Simulation summary

Q: What does PBEsol+DMFT at 600 K give for MnSO4 (space group I-42m) (double counting: following, kelvin: 600)?
A: The magnetic ions' share of the states at the poorer edge of the gap by DMFT, taken as 0 if there is no gap or a wide band sets it is 0.0 %.

Task: estimate the PBEsol+DMFT at 600 K result for MnMg$_3$O$_4$ (space group Pm$\bar{3}$m, #221) (double counting: following, kelvin: 600).
Answer: magnetic ions' share of the states at the poorer edge of the gap by DMFT, taken as 0 if there is no gap or a wide band sets it 0.0 %

Q: What does PBEsol+DMFT at 600 K give for delafossite NiAgO$_2$ (space group R$\bar{3}$m, #166) (double counting: following, kelvin: 600)?
A: The magnetic ions' share of the states at the poorer edge of the gap by DMFT, taken as 0 if there is no gap or a wide band sets it is 0.0 %.

Task: estimate the PBEsol+DMFT at 600 K result for FeTlO2 (space group Ima2) (double counting: following, kelvin: 600).
Answer: magnetic ions' share of the states at the poorer edge of the gap by DMFT, taken as 0 if there is no gap or a wide band sets it 8 %

Q: What does PBEsol+DMFT at 600 K with a fixed double counting give for Mn$_3$LiO$_4$ (space group Immm, #71) (double counting: fixed, kelvin: 600)?
A: The magnetic ions' share of the states at the poorer edge of the gap by DMFT, taken as 0 if there is no gap or a wide band sets it is 0.0 %.

Task: estimate the PBEsol+DMFT at 600 K result for VO (space group Cmcm) (double counting: following, kelvin: 600).
Answer: magnetic ions' share of the states at the poorer edge of the gap by DMFT, taken as 0 if there is no gap or a wide band sets it 92 %

Task: estimate the PBEsol+DMFT at 600 K with U = 12 eV and a fixed double counting result for CaCuO2 (space group P4/mmm) (u: 12.0, double counting: fixed, kelvin: 600).
Answer: magnetic ions' share of the states at the poorer edge of the gap by DMFT, taken as 0 if there is no gap or a wide band sets it 0.0 %

Q: What does PBEsol+DMFT at 600 K with a fixed double counting give for In$_6$Co$_2$Mn$_3$Rb (space group P6/mmm, #191) (double counting: fixed, kelvin: 600)?
A: The magnetic ions' share of the states at the poorer edge of the gap by DMFT, taken as 0 if there is no gap or a wide band sets it is 0.0 %.

Task: estimate the PBEsol+DMFT at 600 K with a fixed double counting result for Co$_3$Li$_2$O$_6$ (space group C2/m, #12) (double counting: fixed, kelvin: 600).
Answer: magnetic ions' share of the states at the poorer edge of the gap by DMFT, taken as 0 if there is no gap or a wide band sets it 0.0 %

Q: What does PBEsol+DMFT at 600 K with U = 6 eV and J = 0.82 eV give for MnYI (space group P$\bar{3}$m1, #164) (u: 6.0, j: 0.82, double counting: following, kelvin: 600)?
A: The magnetic ions' share of the states at the poorer edge of the gap by DMFT, taken as 0 if there is no gap or a wide band sets it is 0.0 %.

Task: estimate the PBEsol+DMFT at 600 K with a fixed double counting result for Fe$_{10}$Zr$_{10}$Si$_{10}$H$_9$ (space group P$\bar{4}$, #81) (double counting: fixed, kelvin: 600).
Answer: magnetic ions' share of the states at the poorer edge of the gap by DMFT, taken as 0 if there is no gap or a wide band sets it 0.0 %

Q: What does PBEsol+DMFT at 600 K with a fixed double counting give for TiFeP (space group Pnma) (double counting: fixed, kelvin: 600)?
A: The magnetic ions' share of the states at the poorer edge of the gap by DMFT, taken as 0 if there is no gap or a wide band sets it is 0.0 %.

Q: What does PBEsol+DMFT at 600 K give for CoRbO$_2$ (space group I$\bar{4}$2d, #122) (double counting: following, kelvin: 600)?
A: The magnetic ions' share of the states at the poorer edge of the gap by DMFT, taken as 0 if there is no gap or a wide band sets it is 81 %.

Q: What does PBEsol+DMFT at 600 K with a fixed double counting give for Co2NiAl2 (space group I4/mmm) (double counting: fixed, kelvin: 600)?
A: The magnetic ions' share of the states at the poorer edge of the gap by DMFT, taken as 0 if there is no gap or a wide band sets it is 0.0 %.

Q: What does PBEsol+DMFT at 600 K with a fixed double counting give for α-MnAs (double counting: fixed, kelvin: 600)?
A: The magnetic ions' share of the states at the poorer edge of the gap by DMFT, taken as 0 if there is no gap or a wide band sets it is 0.0 %.

Task: estimate the PBEsol+DMFT at 600 K result for Ni$_3$SrO$_6$ (space group C2/m, #12) (double counting: following, kelvin: 600).
Answer: magnetic ions' share of the states at the poorer edge of the gap by DMFT, taken as 0 if there is no gap or a wide band sets it 1 %

Q: What does PBEsol+DMFT at 600 K with a fixed double counting give for Fe$_4$TiHf (space group F$\bar{4}$3m, #216) (double counting: fixed, kelvin: 600)?
A: The magnetic ions' share of the states at the poorer edge of the gap by DMFT, taken as 0 if there is no gap or a wide band sets it is 0.0 %.

Q: What does PBEsol+DMFT at 600 K give for CaFeO3 (space group R3) (double counting: following, kelvin: 600)?
A: The magnetic ions' share of the states at the poorer edge of the gap by DMFT, taken as 0 if there is no gap or a wide band sets it is 3 %.

Task: estimate the PBEsol+DMFT at 600 K result for Sr9FeO10 (space group Pmmm) (double counting: following, kelvin: 600).
Answer: magnetic ions' share of the states at the poorer edge of the gap by DMFT, taken as 0 if there is no gap or a wide band sets it 64 %

Q: What does PBEsol+DMFT at 600 K give for MnB$_2$O$_4$ (space group Ama2, #40) (double counting: following, kelvin: 600)?
A: The magnetic ions' share of the states at the poorer edge of the gap by DMFT, taken as 0 if there is no gap or a wide band sets it is 0.0 % and the mean lasting moment of the Mn atoms by DMFT is 4.9 μB.

Q: What does PBEsol+DMFT at 600 K give for scheelite-type CrTbO$_4$ (double counting: following, kelvin: 600) (remark: 4f levels left out)?
A: The magnetic ions' share of the states at the poorer edge of the gap by DMFT, taken as 0 if there is no gap or a wide band sets it is 0.0 %.

Q: What does PBEsol+DMFT at 600 K give for Mn$_2$PrAs$_3$O$_{12}$ (space group P3, #143) (double counting: following, kelvin: 600) (remark: 4f levels left out)?
A: The magnetic ions' share of the states at the poorer edge of the gap by DMFT, taken as 0 if there is no gap or a wide band sets it is 2 %.

Task: estimate the PBEsol+DMFT at 600 K with U = 6 eV result for La2YMn3P3O3 (space group Cmme) (u: 6.0, double counting: following, kelvin: 600).
Answer: magnetic ions' share of the states at the poorer edge of the gap by DMFT, taken as 0 if there is no gap or a wide band sets it 40 %

Task: estimate the PBEsol+DMFT at 600 K with a fixed double counting result for mattagamite (CoTe$_2$).
Answer: magnetic ions' share of the states at the poorer edge of the gap by DMFT, taken as 0 if there is no gap or a wide band sets it 0.0 % and mean lasting moment of the Co atoms by DMFT 0.5 μB